Computed values

AlH₃ (aluminium hydride) (space group #167) was studied in r2SCAN (remark: doubtful), where its harmonic mean of the directional hole effective masses equals 2.053 m₀. Within PBE, K₃Cd₂Cl₇ (space group #139) (remark: doubtful) is found to have a harmonic mean of the directional hole effective masses of 1.918 m₀.